Au(111) in contact with ZnGa2O4(001) by r²SCAN+rVV10 (remark: this method failed a lab check: a work of adhesion's change between two substrates) -> W_sep 0.95 J/m2, work of adhesion (limited to the metal's work of cohesion) 0.95 J/m2, contact angle θ 103 deg
AlAs0.875Sb0.125/GaAs0.875Sb0.125 on AlAs0.875Sb0.125(001) by HSE06 with spin–orbit coupling -> CBM of GaAs0.875Sb0.125 relative to AlAs0.875Sb0.125 -0.269 eV, VBM of AlAs0.875Sb0.125 relative to GaAs0.875Sb0.125 -0.519 eV, theoretical band gap E_g of AlAs0.875Sb0.125 1.745 eV, theoretical band gap E_g of GaAs0.875Sb0.125 0.956 eV